Computed values

Calculations on the Zr self-interstitial in MgZrN<sub>2</sub> (No. 166) (at the chemical potential limit most favorable to the defect) with r²SCAN with HSE06 band edges (remark: further charges may be stable) yield an energy of formation for net charge +3 with the electron chemical potential at the VBM of -0.85 eV.

With r2SCAN, we obtain for the (0001) BiRuSbO<sub>6</sub> surface (No. 163) (terminated by half a plane of Bi, with 3 O beneath) a specific surface energy of 0.6 J m⁻².

Calculations on Cu vacancy in CuGePS (R3m) (in the growth that favours it most) with r²SCAN with HSE06 band edges yield an energy of formation for net charge 0 with the electron chemical potential at the VBM of 0.81 eV and an energy of formation for net charge -1 with the electron chemical potential at the VBM of 0.86 eV.

Calculations on a dilute Zn impurity in Ti<sub>3</sub>Rh<sub>2</sub>In<sub>3</sub> (No. 189) with r2SCAN (remark: it replaces In; with a chemical potential of -0.27 eV for the replaced atom) yield an enthalpy of solution from the pure element of -0.14 eV.

Calculations on a small electron polaron in Ca<sub>4</sub>NiO<sub>6</sub> (No. 167) with r2SCAN yield a self-trapping energy of 0.56 eV, a level depth from the CBM (E<sub>CBM</sub> − E) of 1.35 eV, a lattice distortion energy of 0.79 eV and a barrier height for site-to-site hopping of 0.18 eV.

Calculations on Sn-site Sb in ilmenite TiSnO<sub>3</sub> with r²SCAN+rVV10 with HSE06 band edges (remark: further charges may be stable) yield a PL band width W(300 K) for hole capture by the 0 state of 0.54 eV.

Calculations on the O vacancy in ferroelectric LiTaO<sub>3</sub> (No. 161) with r²SCAN with HSE06 band edges (remark: further charges may be stable) yield a trap level E<sub>t</sub> − E<sub>v</sub> (2+/+) of 4.23 eV, a trap depth E<sub>c</sub> − E<sub>t</sub> (2+/+) of 1.16 eV, a trap level E<sub>t</sub> − E<sub>v</sub> (+/0) of 4.55 eV and a trap depth E<sub>c</sub> − E<sub>t</sub> (+/0) of 0.84 eV.

With r2SCAN, we obtain for Zr migration by the interstitial mechanism in HfO2 (polar orthorhombic, charge +2, unpaired electrons: 2) (remark: The search reached its limit of time before it had tried every likely hop, so a lower path is likelier than usual; r2SCAN's barrier changed by +0.51 eV from the smaller supercell to the larger, so it may not be converged in the cell's size; If the spin changes on the way, to 0 unpaired electrons, the barrier in r2SCAN could be as low as 2.00 eV; If the spin changes on the way, to 0 unpaired electrons, the barrier in HSE06 could be as low as 2.05 eV; this method missed its lab check) a migration energy within the (0 1 0) plane of 2.70 eV.

With r2SCAN, we obtain for a neutral O vacancy in CaCu3Ir4O12 (Im-3) (O-rich) an unrelaxed defect formation energy of 3.65 eV and a Δμ<sub>tot</sub> of 0.0 μB.

Calculations on Zn-site Al in Zn<sub>2</sub>TiO<sub>4</sub> (No. 95) (4a site at (0, 0.24, 0)) with r²SCAN with HSE06 band edges (remark: further charges may be stable) yield an unpaired electron count at charge +1 of 0.00 and an unpaired electron count at charge 0 of 1.

Calculations on Sn-site Mn in MgHgSn<sub>2</sub>As<sub>4</sub> (No. 82) (site 2b, x/a = 0, y/b = 0, z/c = 0.5) with r²SCAN+rVV10 with HSE06 band edges (remark: further charges may be stable) yield an unpaired electron count at charge 0 of 3 and an unpaired electron count at charge -1 of 4.

With r²SCAN+U, we obtain for the (12-1) surface plane of Mn<sub>2</sub>O(BO<sub>3</sub>) (No. 14) (O-terminated, with O, O and 2 O beneath) a lowest empty surface level below the bottom of the conduction band of 0.23 eV and a mean tensile surface stress (τ<sub>11</sub> + τ<sub>22</sub>)/2 of 2.4 N/m.